At the HSE06-D3(BJ)//r2SCAN+rVV10 with a CCSD(T) cluster correction level, the etch step (*O)2Si(OH)2 + H2O(g) → (*O)Si(OH)3 + *OH (H2O breaking the Si-O back bond, with a neighbouring group of the surface as the proton's relay; once the site has reacted with 1 H2O) on low-cristobalite SiO<sub>2</sub>(101) carrying 4.9 single silanol (≡Si–OH) sites per nm² (lateral cell size: 1.63 nm²) (remark: r2SCAN+rVV10 missed its lab check on barriers; a higher saddle may lie on the way) shows a ΔE‡ relative to the adsorbed reactants of 2.18 eV, an E<sub>TS</sub> (relative to separated reactants) of 1.51 eV and an activation energy of the reverse reaction of 1.55 eV.